Simulation summary

Crystal  Symmetry  Theory  Calculated electronic band gap [eV]
Mg2Zn3S2Se3  Imm2  DD-r2SCANH+SOC  3.55